First-principles data

DFT-r2SCAN predicts that Nb3V3Sb2 [Pmm2] has a number of 5p electrons per antimony atom in filled states of 3.5 and a band center ε_5p − EF of occupied Sb states of -4.31 eV.